{"formula": "monoclinic Pb₂S₃Se", "sg": "Pm, #6", "xc": "r²SCAN", "remark": "doubtful: the cell and its end members may not have kept one structure", "formation energy referenced to the Pnnm phases of PbSe₂ and PbS₂ [meV/atom]": -4.679}
{"formula": "monoclinic Pb₂SSe₃", "sg": "Pm, #6", "xc": "SG4", "remark": "doubtful: the cell and its end members may not have kept one structure", "formation energy referenced to the Pnnm phases of PbSe₂ and PbS₂ [meV/atom]": -0.660}
{"formula": "PbSeS", "sg": "Pmn21", "xc": "HSE", "remark": "doubtful: the cell and its end members may not have kept one structure", "formation energy referenced to the Pnnm phases of PbSe₂ and PbS₂ [meV/atom]": 10.08}